Relaxed structures from a DFT study of Ge substituting for Al at the Σ3 (111)[1-10] symmetric tilt grain boundary in CsCl-type RuAl

They can include metastable forms and reference structures, such as a clean host or a free molecule. Learned potentials proposed many of the starting structures, and made any amorphous part.

A periodic cell (Al63GeRu64), relaxed in r2SCAN:
128
Lattice="11.9321 0 0 0 11.9321 0 0 0 11.9321" pbc="T T T"
Ru 0.017 0.017 0.018
Ru 2.965 0.018 0.018
Ru 0.016 2.966 0.018
Ru 2.965 2.966 0.018
Ru 5.964 5.965 0.002
Ru 8.949 5.965 0.001
Ru 8.949 8.95 0.001
Ru 5.964 8.95 0.002
Ge 1.49 1.491 1.492
Al 4.518 1.491 1.492
Al 7.457 1.491 1.492
Al 10.395 1.492 1.492
Al 1.49 4.519 1.492
Al 4.469 4.47 1.492
Al 7.457 4.474 1.492
Al 10.445 4.47 1.492
Al 1.49 7.457 1.492
Al 4.473 7.457 1.492
Al 7.457 7.457 1.492
Al 10.44 7.458 1.492
Al 1.491 10.396 1.492
Al 4.469 10.445 1.492
Al 7.457 10.441 1.492
Al 10.444 10.445 1.492
Ru 0.016 0.017 2.966
Ru 2.965 0.017 2.966
Ru 0.017 2.965 2.966
Ru 2.965 2.965 2.966
Ru 5.966 2.987 2.988
Ru 8.947 2.987 2.988
Ru 2.986 5.967 2.988
Ru 5.964 5.965 2.983
Ru 8.949 5.965 2.982
Ru 11.927 5.967 2.988
Ru 2.986 8.948 2.988
Ru 5.964 8.95 2.983
Ru 11.927 8.948 2.988
Ru 8.949 8.95 2.982
Ru 5.966 11.928 2.988
Ru 8.947 11.928 2.988
Al 1.49 1.491 4.52
Al 4.469 1.491 4.471
Al 7.457 1.491 4.474
Al 10.444 1.491 4.471
Al 1.49 4.47 4.471
Al 4.47 4.471 4.472
Al 7.457 4.477 4.478
Al 10.443 4.471 4.472
Al 1.491 7.457 4.475
Al 4.476 7.457 4.478
Al 7.457 7.458 4.473
Al 10.437 7.458 4.478
Al 1.49 10.445 4.471
Al 4.47 10.444 4.472
Al 7.457 10.438 4.478
Al 10.443 10.444 4.472
Ru 5.964 0.001 5.965
Ru 8.949 0.001 5.966
Ru 2.986 2.987 5.968
Ru 5.965 2.982 5.966
Ru 8.949 2.982 5.966
Ru 11.927 2.987 5.968
Ru 0 5.965 5.966
Ru 2.981 5.965 5.966
Ru 5.965 5.966 5.967
Ru 8.948 5.966 5.967
Ru 0 8.95 5.966
Ru 5.965 8.949 5.966
Ru 8.948 8.949 5.967
Ru 2.981 8.95 5.966
Ru 2.986 11.928 5.968
Ru 11.927 11.928 5.968
Al 1.49 1.491 7.458
Al 4.473 1.491 7.458
Al 7.457 1.491 7.458
Al 10.44 1.491 7.458
Al 1.491 4.473 7.458
Al 4.476 4.477 7.458
Al 7.457 4.472 7.458
Al 10.437 4.477 7.458
Al 1.49 7.457 7.458
Al 4.472 7.457 7.458
Al 7.457 7.457 7.458
Al 10.442 7.458 7.459
Al 1.49 10.441 7.458
Al 4.476 10.438 7.458
Al 7.457 10.443 7.458
Al 10.437 10.438 7.458
Ru 2.986 2.987 8.949
Ru 11.927 2.987 8.949
Ru 5.965 5.966 8.949
Ru 8.948 5.966 8.95
Ru 5.965 8.949 8.95
Ru 8.948 8.949 8.95
Ru 2.986 11.928 8.948
Ru 11.927 11.928 8.949
Ru 5.964 0.001 8.95
Ru 8.949 0.001 8.951
Ru 5.964 2.982 8.95
Ru 8.949 2.982 8.951
Ru 0 5.965 8.95
Ru 2.981 5.965 8.95
Ru 2.981 8.95 8.95
Ru 0 8.95 8.95
Al 1.491 1.491 10.397
Al 4.469 1.491 10.446
Al 7.456 1.491 10.442
Al 10.444 1.491 10.446
Al 1.491 4.47 10.446
Al 4.47 4.471 10.444
Al 7.456 4.477 10.438
Al 10.443 4.471 10.445
Al 1.49 7.457 10.441
Al 4.477 7.457 10.438
Al 7.456 7.457 10.443
Al 10.437 7.458 10.438
Al 1.491 10.445 10.446
Al 4.47 10.444 10.445
Al 7.457 10.438 10.438
Al 10.443 10.444 10.444
Ru 5.966 2.987 11.929
Ru 8.947 2.987 11.928
Ru 2.986 5.967 11.928
Ru 11.927 5.967 11.928
Ru 2.986 8.947 11.928
Ru 11.927 8.948 11.928
Ru 5.966 11.928 11.929
Ru 8.947 11.928 11.928

A periodic cell (Al55GeRu56), relaxed in r2SCAN with the first 20 atoms held:
112
Lattice="8.4373 0 0 4.2186 7.3069 0 0 0 24.9677" pbc="T T T"
Al 4.219 1.218 0
Al 8.437 1.218 0
Al 6.328 4.871 0
Al 10.547 4.871 0
Ru 2.109 0 1.16
Ru 6.328 0 1.16
Ru 4.219 3.653 1.16
Ru 8.437 3.653 1.16
Al 2.109 2.436 1.958
Al 6.328 2.436 1.958
Al 4.219 6.089 1.958
Al 8.437 6.089 1.958
Al 2.109 2.436 23.01
Al 6.328 2.436 23.01
Al 4.219 6.089 23.01
Al 8.437 6.089 23.01
Ru 2.109 0 23.808
Ru 6.328 0 23.808
Ru 4.219 3.653 23.808
Ru 8.437 3.653 23.808
Ru 4.219 1.217 2.612
Ru 8.437 1.217 2.612
Ru 6.328 4.871 2.612
Ru 10.547 4.871 2.612
Al 4.219 3.653 3.749
Al 6.328 7.305 3.749
Al 10.547 7.305 3.749
Al 8.438 3.652 3.752
Ru 2.11 2.435 4.488
Ru 6.328 2.435 4.488
Ru 4.219 6.088 4.49
Ru 8.438 6.088 4.488
Al 4.219 1.218 5.357
Al 8.438 1.218 5.362
Al 6.329 4.871 5.362
Al 10.546 4.871 5.361
Ru 2.113 0.003 6.238
Ru 6.325 0.003 6.238
Ru 4.219 3.65 6.238
Ru 8.438 3.654 6.243
Al 2.112 2.437 7.118
Al 6.326 2.437 7.118
Al 4.219 6.091 7.114
Al 8.438 6.094 7.118
Ru 4.219 1.22 8.019
Ru 8.438 1.224 7.997
Ru 6.332 4.873 7.997
Ru 10.544 4.873 7.996
Al 4.219 3.69 8.715
Al 8.438 3.657 8.735
Al 6.299 7.294 8.716
Al 10.577 7.294 8.715
Ru 2.114 2.436 9.865
Ru 6.325 2.436 9.865
Ru 4.22 6.091 9.888
Ru 8.438 6.097 9.865
Ge 4.219 1.22 10.504
Al 8.438 1.214 10.538
Al 6.324 4.877 10.537
Al 10.553 4.877 10.537
Ru 2.156 0.029 11.318
Ru 6.283 0.029 11.317
Ru 4.22 3.602 11.316
Ru 8.438 3.656 11.316
Al 2.074 2.462 12.514
Al 6.364 2.462 12.515
Al 4.219 6.094 12.479
Al 8.438 6.052 12.514
Ru 2.107 0.001 13.642
Ru 6.33 0.001 13.641
Ru 4.218 3.658 13.64
Ru 8.437 3.656 13.656
Al 4.219 1.221 14.446
Al 10.547 4.874 14.45
Al 8.436 1.22 14.451
Al 6.327 4.873 14.45
Ru 2.11 2.437 15.118
Ru 6.326 2.437 15.119
Ru 4.218 6.092 15.105
Ru 8.436 6.094 15.118
Al 2.108 0.003 16.235
Al 6.328 0.003 16.233
Al 4.218 3.657 16.233
Al 8.437 3.657 16.24
Ru 4.218 1.221 16.98
Ru 8.437 1.22 16.982
Ru 6.327 4.875 16.982
Ru 10.547 4.875 16.981
Al 4.218 6.091 17.848
Al 2.109 2.438 17.85
Al 6.327 2.438 17.851
Al 8.437 6.091 17.85
Ru 2.109 0.001 18.728
Ru 6.328 0.001 18.727
Ru 4.218 3.655 18.727
Ru 8.437 3.655 18.729
Al 4.218 1.218 19.609
Al 8.437 1.218 19.61
Al 6.327 4.871 19.61
Al 10.546 4.871 19.61
Ru 2.109 2.435 20.48
Ru 6.327 2.435 20.48
Ru 4.218 6.088 20.479
Ru 8.437 6.088 20.48
Al 4.218 3.652 21.218
Al 8.437 3.652 21.219
Al 6.328 7.306 21.218
Al 10.546 7.306 21.218
Ru 4.218 1.217 22.354
Ru 8.437 1.217 22.354
Ru 6.328 4.871 22.354
Ru 10.547 4.871 22.354

A periodic cell (Al55GeRu56), relaxed in r2SCAN with the first 20 atoms held:
112
Lattice="8.4373 0 0 4.2186 7.3069 0 0 0 24.9677" pbc="T T T"
Al 4.219 1.218 0
Al 8.437 1.218 0
Al 6.328 4.871 0
Al 10.547 4.871 0
Ru 2.109 0 1.16
Ru 6.328 0 1.16
Ru 4.219 3.653 1.16
Ru 8.437 3.653 1.16
Al 2.109 2.436 1.958
Al 6.328 2.436 1.958
Al 4.219 6.089 1.958
Al 8.437 6.089 1.958
Al 2.109 2.436 23.01
Al 6.328 2.436 23.01
Al 4.219 6.089 23.01
Al 8.437 6.089 23.01
Ru 2.109 0 23.808
Ru 6.328 0 23.808
Ru 4.219 3.653 23.808
Ru 8.437 3.653 23.808
Ru 4.219 1.217 2.613
Ru 8.437 1.217 2.613
Ru 6.328 4.871 2.613
Ru 10.547 4.871 2.613
Al 4.219 3.653 3.75
Al 8.438 3.653 3.75
Al 6.328 7.306 3.75
Al 10.547 7.306 3.752
Ru 2.11 2.435 4.487
Ru 6.329 2.435 4.488
Ru 4.219 6.089 4.488
Ru 8.438 6.089 4.488
Al 4.22 1.218 5.357
Al 8.437 1.218 5.357
Al 6.329 4.872 5.357
Al 10.547 4.872 5.357
Ru 2.11 0.003 6.24
Ru 6.329 0.002 6.243
Ru 4.218 3.655 6.239
Ru 8.439 3.655 6.24
Al 2.11 2.438 7.115
Al 6.329 2.438 7.118
Al 4.22 6.092 7.118
Al 8.438 6.092 7.117
Ru 4.215 1.224 7.988
Ru 8.443 1.224 7.988
Ru 6.329 4.875 7.984
Ru 10.547 4.87 7.987
Al 2.11 0.002 8.731
Al 6.329 0.004 8.733
Al 4.221 3.658 8.728
Al 8.437 3.658 8.73
Ru 2.112 2.44 9.91
Ru 6.329 2.453 9.853
Ru 4.232 6.085 9.853
Ru 8.426 6.085 9.851
Al 4.247 1.203 10.502
Al 8.411 1.205 10.503
Al 6.33 4.875 10.533
Al 10.547 4.907 10.501
Ru 2.11 0.02 11.318
Ru 6.329 0.003 11.325
Ru 4.207 3.649 11.314
Ru 8.452 3.648 11.317
Ge 2.11 2.443 12.485
Al 6.328 2.449 12.484
Al 4.226 6.091 12.485
Al 8.43 6.091 12.483
Ru 6.327 0.002 13.644
Ru 4.204 3.648 13.648
Ru 2.109 0.018 13.652
Ru 8.45 3.648 13.652
Al 6.326 4.873 14.434
Al 4.245 1.205 14.466
Al 8.409 1.204 14.466
Al 10.547 4.904 14.466
Ru 2.107 2.437 15.06
Ru 6.327 2.452 15.116
Ru 4.23 6.085 15.116
Ru 8.424 6.085 15.114
Al 2.109 0.001 16.238
Al 6.327 0.003 16.235
Al 4.219 3.657 16.236
Al 8.435 3.657 16.238
Ru 4.214 1.223 16.98
Ru 8.441 1.223 16.981
Ru 6.327 4.874 16.984
Ru 10.546 4.869 16.98
Al 8.436 6.091 17.85
Al 2.109 2.438 17.853
Al 6.327 2.438 17.85
Al 4.218 6.091 17.85
Ru 2.109 0.002 18.728
Ru 6.327 0.001 18.726
Ru 4.217 3.654 18.727
Ru 8.438 3.654 18.728
Al 4.219 1.217 19.611
Al 8.436 1.217 19.611
Al 6.327 4.871 19.61
Al 10.546 4.872 19.611
Ru 2.109 2.434 20.481
Ru 6.327 2.435 20.48
Ru 4.218 6.088 20.48
Ru 8.437 6.088 20.48
Al 4.218 3.652 21.218
Al 8.437 3.652 21.218
Al 6.328 7.305 21.218
Al 10.546 7.305 21.216
Ru 4.218 1.217 22.355
Ru 8.437 1.217 22.355
Ru 6.328 4.87 22.355
Ru 10.546 4.871 22.355

A slab (Al55GeRu56, net moment 9 μB), relaxed in r2SCAN with the first 20 atoms held:
112
Lattice="8.4373 0 0 4.2186 7.3069 0 0 0 36.33" pbc="T T F"
Al 2.105 2.441 15.773
Al 6.323 2.441 15.773
Al 4.214 6.095 15.773
Al 8.433 6.095 15.773
Ru 2.105 0.006 16.574
Ru 6.323 0.006 16.574
Ru 4.214 3.659 16.574
Ru 8.433 3.659 16.574
Al 4.214 1.224 17.731
Al 8.433 1.224 17.731
Al 6.323 4.877 17.731
Al 10.542 4.877 17.731
Ru 2.105 0.006 18.892
Ru 6.323 0.006 18.892
Ru 4.214 3.659 18.892
Ru 8.433 3.659 18.892
Al 2.105 2.441 19.678
Al 6.323 2.441 19.678
Al 4.214 6.095 19.678
Al 8.433 6.095 19.678
Ru 4.048 3.621 6.49
Ru 8.267 3.62 6.49
Ru 6.489 7.274 6.49
Ru 10.708 7.274 6.49
Al 4.371 1.216 7.216
Al 8.589 1.215 7.216
Al 6.167 4.869 7.216
Al 10.385 4.869 7.216
Ru 2.21 2.453 7.918
Ru 6.428 2.453 7.919
Ru 4.109 6.106 7.919
Ru 8.328 6.106 7.919
Al 2.059 0.011 8.977
Al 6.278 0.011 8.977
Al 4.26 3.664 8.977
Al 8.478 3.664 8.976
Ru 4.206 1.226 9.763
Ru 8.425 1.226 9.763
Ru 6.331 4.88 9.763
Ru 10.55 4.88 9.763
Al 2.102 2.443 10.619
Al 6.321 2.443 10.619
Al 4.217 6.097 10.619
Al 8.435 6.097 10.619
Ru 2.104 0.005 11.483
Ru 6.322 0.005 11.483
Ru 4.215 3.659 11.483
Ru 8.434 3.659 11.483
Al 4.215 1.224 12.383
Al 8.434 1.224 12.383
Al 6.322 4.877 12.383
Al 10.541 4.877 12.383
Ru 2.107 2.442 13.242
Ru 6.325 2.442 13.242
Ru 4.212 6.095 13.242
Ru 8.431 6.095 13.242
Al 2.103 0.006 13.98
Al 6.322 0.006 13.98
Al 4.216 3.659 13.98
Al 8.434 3.659 13.98
Ru 4.213 1.224 15.11
Ru 8.432 1.224 15.11
Ru 6.324 4.878 15.111
Ru 10.543 4.877 15.111
Ru 4.215 1.224 20.354
Ru 8.432 1.224 20.354
Ru 6.323 4.877 20.354
Ru 10.542 4.878 20.354
Al 2.105 0.004 21.484
Al 6.323 0.005 21.484
Al 4.214 3.659 21.484
Al 8.432 3.659 21.484
Ru 2.105 2.441 22.211
Ru 6.323 2.441 22.214
Ru 4.214 6.094 22.214
Ru 8.432 6.094 22.214
Al 4.214 1.223 23.078
Al 8.433 1.223 23.078
Al 6.323 4.877 23.084
Al 10.542 4.877 23.079
Ru 2.105 0.005 23.982
Ru 6.323 0.006 23.981
Ru 4.214 3.659 23.981
Ru 8.432 3.659 23.981
Al 2.105 2.44 24.8
Al 6.323 2.442 24.81
Al 4.214 6.093 24.811
Al 8.433 6.093 24.811
Ru 4.212 1.223 25.692
Ru 8.435 1.223 25.692
Ru 6.323 4.877 25.699
Ru 10.542 4.873 25.694
Al 2.105 0.009 26.574
Al 6.323 0.004 26.57
Al 4.211 3.655 26.572
Al 8.436 3.655 26.572
Ru 2.105 2.44 27.4
Ru 6.323 2.454 27.388
Ru 4.226 6.086 27.39
Ru 8.421 6.086 27.39
Al 4.232 1.211 28.233
Al 8.415 1.211 28.233
Al 10.542 4.896 28.237
Al 6.323 4.877 28.281
Ru 2.105 0.046 29.182
Ru 6.323 0.005 29.167
Ru 4.182 3.637 29.179
Ru 8.465 3.637 29.179
Al 6.323 2.448 29.84
Al 4.221 6.086 29.841
Al 8.425 6.086 29.841
Ge 2.105 2.444 29.88

A slab (Al55GeRu56, net moment 8.5 μB), relaxed in r2SCAN with the first 20 atoms held:
112
Lattice="8.4373 0 0 4.2186 7.3069 0 0 0 36.33" pbc="T T F"
Al 2.105 2.441 15.773
Al 6.323 2.441 15.773
Al 4.214 6.095 15.773
Al 8.433 6.095 15.773
Ru 2.105 0.006 16.574
Ru 6.323 0.006 16.574
Ru 4.214 3.659 16.574
Ru 8.433 3.659 16.574
Al 4.214 1.224 17.731
Al 8.433 1.224 17.731
Al 6.323 4.877 17.731
Al 10.542 4.877 17.731
Ru 2.105 0.006 18.892
Ru 6.323 0.006 18.892
Ru 4.214 3.659 18.892
Ru 8.433 3.659 18.892
Al 2.105 2.441 19.678
Al 6.323 2.441 19.678
Al 4.214 6.095 19.678
Al 8.433 6.095 19.678
Ru 4.089 3.573 6.495
Ru 8.341 3.747 6.494
Ru 6.386 7.289 6.542
Ru 10.707 7.267 6.496
Ge 6.173 4.832 7.09
Al 4.348 1.157 7.221
Al 8.504 1.318 7.223
Al 10.479 4.868 7.241
Ru 2.203 2.429 7.923
Ru 4.175 6.14 7.904
Ru 8.349 6.05 7.926
Ru 6.361 2.463 7.957
Al 2.09 0.036 9.007
Al 6.286 0.008 8.971
Al 8.486 3.623 8.98
Al 4.229 3.666 8.984
Ru 6.333 4.884 9.697
Ru 4.215 1.223 9.773
Ru 8.426 1.216 9.771
Ru 10.548 4.882 9.771
Al 2.105 2.442 10.627
Al 6.325 2.454 10.615
Al 4.227 6.089 10.612
Al 8.43 6.092 10.618
Ru 2.106 0.002 11.494
Ru 6.325 0.005 11.48
Ru 4.219 3.663 11.485
Ru 8.433 3.661 11.483
Al 4.218 1.224 12.387
Al 8.434 1.226 12.388
Al 6.325 4.876 12.365
Al 10.543 4.877 12.388
Ru 2.108 2.442 13.242
Ru 6.325 2.443 13.239
Ru 4.216 6.095 13.24
Ru 8.432 6.094 13.241
Al 2.105 0.005 13.985
Al 6.324 0.006 13.978
Al 4.217 3.661 13.981
Al 8.434 3.659 13.98
Ru 4.215 1.225 15.111
Ru 8.432 1.224 15.111
Ru 6.325 4.877 15.109
Ru 10.543 4.878 15.112
Ru 4.214 1.224 20.355
Ru 8.433 1.224 20.354
Ru 6.324 4.877 20.354
Ru 10.542 4.877 20.355
Al 2.105 0.005 21.483
Al 6.324 0.005 21.484
Al 4.214 3.659 21.484
Al 8.433 3.659 21.484
Ru 2.105 2.441 22.214
Ru 6.324 2.441 22.214
Ru 4.214 6.095 22.214
Ru 8.433 6.095 22.214
Al 4.214 1.224 23.08
Al 8.433 1.224 23.08
Al 6.324 4.877 23.08
Al 10.542 4.877 23.08
Ru 2.105 0.006 23.98
Ru 6.324 0.006 23.98
Ru 4.214 3.659 23.98
Ru 8.433 3.659 23.98
Al 2.105 2.441 24.809
Al 6.324 2.441 24.809
Al 4.214 6.094 24.809
Al 8.433 6.094 24.809
Ru 4.214 1.222 25.696
Ru 8.433 1.222 25.696
Ru 6.324 4.876 25.696
Ru 10.542 4.876 25.696
Al 2.105 0.004 26.571
Al 6.324 0.004 26.571
Al 4.214 3.658 26.571
Al 8.433 3.658 26.571
Ru 2.105 2.439 27.387
Ru 6.324 2.439 27.387
Ru 4.214 6.093 27.387
Ru 8.433 6.093 27.387
Al 4.214 1.222 28.251
Al 8.433 1.222 28.251
Al 6.324 4.876 28.251
Al 10.542 4.876 28.251
Ru 2.105 0.004 29.178
Ru 6.324 0.004 29.178
Ru 4.214 3.658 29.178
Ru 8.433 3.658 29.178
Al 2.105 2.438 29.837
Al 6.323 2.438 29.837
Al 4.214 6.092 29.837
Al 8.433 6.092 29.837
